Ti₂Ge in I4/mcm, No. 140 was studied in r²SCAN, where its volume equals 16.1 Å³ per atom.
Within r²SCAN, Y₃Rh₂Cu in P3̄m1, No. 164 is found to have a volume of 20.2 Å³ per atom.
Ba₃Ti₃O₈ in C2/m, No. 12 was studied in r²SCAN, where its volume equals 14.0 Å³ per atom.
SrCo2F6 in P-31m was studied in r2SCAN+U, where its volume equals 14.3 Å³ per atom.